{"compound": "amorphous 3:2:1 indium-gallium-zinc oxide", "system": "O atom (bonded to 2 In and 1 Ga; 3.49 Å from the defect) at interstitial H (charge +1; as a hydroxyl; nearest metals Ga at 2.5 Å, In at 2.6 Å, In at 2.7 Å, In at 2.8 Å and In at 2.8 Å)", "method": "r2SCAN", "remark": "not checked against measurements; a learned potential made the glass; without the cell's charged background, about 0.2 eV higher per unit of positive charge; with the core hole its sign may differ", "initial-state contribution to the O 1s binding energy shift from the average over O atoms in the defect-free film [eV]": -0.43, "initial-state chemical shift of the O 1s XPS binding energy from the same atom's defect-free value [eV]": 0.09}
{"compound": "diffusion of the pair of substitutional C and a vacancy on Si sites along the coincidence interface of tetragonal MoSi2(110) with Ta-terminated WC-type TaN(0001)", "system": "4:9 lattice match, 0.1° rotation, strains of 2.8% and 2.5% in TaN", "method": "r2SCAN", "remark": "this method missed its lab check; an idealized interface; may be too low, as the bulk's cell is small", "segregation energy relative to the same defect in bulk MoSi₂ (negative = favourable) [eV]": -3.44}